We ran DFT-PBEsol on the 3C-SiC(110) surface (7.7 Å film with H-terminated surfaces) and found that its surface energy referenced to the bulk and molecular H$_{2}$ is -0.044 J m-2.
When the (001) surface of Si in Ia-3 (13.3 Å film, hydrogen-capped) is calculated with LAK (remark: doubtful: it includes the strain energy of another functional's geometry), the surface energy referenced to the bulk and molecular H$_{2}$ is -0.146 J m-2.
When the hexagonal-diamond Ge(11$\bar{2}$0) surface in P6$_{3}$/mmc, No. 194 (12.0 Å film with H-terminated surfaces) is calculated with WC (remark: doubtful: it includes the strain energy of another functional's geometry), the surface energy referenced to the bulk and molecular H$_{2}$ is 0.269 J m-2.
When the zincblende Si$_{0.5}$Ge$_{0.5}$(110) surface (9.9 Å film with H-terminated surfaces) is calculated with DFT-r2SCAN (remark: doubtful: it includes the strain energy of another functional's geometry), the surface energy referenced to the bulk and molecular H$_{2}$ is 0.229 J m-2.